Simulation summary

Ir-Co compound IrCo$_5$ (P-62m) by DFT-LDA => cell volume per atom 10.7 Å3/atom
Nb-Ti-Cu compound Nb$_2$Ti$_3$Cu$_4$ (P-3m1) by rSCAN => electronic density of states near the Fermi level (within about 0.2 eV) 1.288 states/eV per atom